Compound; Functional; Result
bimolecular gas-phase abstraction step SiH₃ + WBr₅ → SiH₃Br + WBr₄; ωB97X-D3(BJ); "length of the first reactant's tungsten–bromine bond undergoing reaction 2.39 Å; MBO of the reacting W–Br bond in reactant 1 1.20; Hirshfeld partial charge on the W atom of the first reactant 0.39 e"
gaseous WBr4; PBE0-D3(BJ); "W-Br bond length (central atom to ligand) 2.379 Å; partial charge on the central W from IAO population analysis 0.96 e; Bader partial charge on the W centre 1.73 e"
gaseous WO2Br2; PBE0-D3(BJ); "W-Br bond length (central atom to ligand) 2.392 Å; W-O bond length (central atom to ligand) 1.686 Å; q(W) from IAO population analysis, central atom 1.58 e; Bader atomic charge at the W centre 2.58 e"